DFT results

GGA-PBEsol gives ordered Hg0.25Cd0.75Te in #121 a bulk elastic modulus of 42 GPa.
SG4 predicts that Mg5PdSn in P4/mmm has a bulk elastic modulus of 55 GPa.
GGA-PBEsol predicts that ordered ZrGa0.5Al1.5 in #166 has a bulk elastic modulus of 121 GPa.
PET-OMAD-S (machine-learned potential) gives CsBeSb in #187 a bulk elastic modulus of 30 GPa.
GGA-PBEsol gives Fr2Cs2CuBr3 in #65 a bulk elastic modulus of 11 GPa.
SevenNet-l3i5 (machine-learned potential) gives Sr4PbTe4Se in #8 a bulk elastic modulus of 32 GPa.
PET-OMat-S (machine-learned potential) predicts that CaMn2NAs in #63 (remark: not the ground state) has a bulk elastic modulus of 118 GPa.
PET-OMat-S (machine-learned potential) predicts that Zn2Pd3PtSi4 in #5 has a bulk elastic modulus of 122 GPa.
GGA-PBEsol predicts that NbCuRhAl in #99 has a bulk elastic modulus of 190 GPa.
PET-MAD-S 1.6 (machine-learned potential) predicts that SrAu2MgSn in #119 has a bulk elastic modulus of 67 GPa.
HSE gives Hf2VAu in P4/mmm a bulk elastic modulus of 143 GPa.
LDA gives RhIn2 in #225 a bulk elastic modulus of 118 GPa.
GGA-PBEsol predicts that GaAl2PAs2 in #71 has a bulk elastic modulus of 92 GPa.
HSE06+D3(BJ) predicts that AlGa2P3Ge3S3 in #157 has a bulk elastic modulus of 43 GPa.
GGA-PBEsol predicts that Cs2TaSCl5 in #107 has a bulk elastic modulus of 11 GPa.
GGA-PBEsol gives SrVZnF6 in #149 a bulk elastic modulus of 72 GPa.
GGA-PBEsol gives TaNbAg3 in #63 a bulk elastic modulus of 160 GPa.
PET-OMAD-S (machine-learned potential) gives pyrite-type OsSe2 a bulk elastic modulus of 160 GPa.
GGA-PBEsol gives TaNb2Si6 in #21 a bulk elastic modulus of 191 GPa.
MACE-MPA-0 (machine-learned potential) predicts that VMoNi10 in #2 has a bulk elastic modulus of 211 GPa.
HSE predicts that MgPtAs in #216 has a bulk elastic modulus of 112 GPa.
CHGNet 0.3.0 (machine-learned potential) gives Mg2VO3 in #12 (remark: doubtful) a bulk elastic modulus of 80 GPa.
SevenNet-0+D3(BJ) (machine-learned potential) predicts that ZrTeHCl in #160 has a bulk elastic modulus of 36 GPa.
GGA-PBEsol predicts that CuHg2AlSeS3 in #8 has a bulk elastic modulus of 69 GPa.
GGA-PBEsol gives LaRu2Si2B in #123 a bulk elastic modulus of 179 GPa.
GGA-PBEsol gives ScCu4Au in #216 a bulk elastic modulus of 150 GPa.
PET-MAD-S 1.6 (machine-learned potential) predicts that Sr5CaO6 in #12 has a bulk elastic modulus of 92 GPa.
GGA-PBEsol gives CdAg2SnTe4 in #121 a bulk elastic modulus of 45 GPa.
r2SCAN+rVV10 gives Pb3Zn3Te5Se in #8 a bulk elastic modulus of 24 GPa.
r²SCAN predicts that PdB in P-3m1 has a bulk elastic modulus of 187 GPa.
GGA-PBEsol predicts that InGa2Al3As4Bi2 in #8 has a bulk elastic modulus of 56 GPa.
HSE predicts that Fe4AlGa3Ge4 in #107 has a bulk elastic modulus of 150 GPa.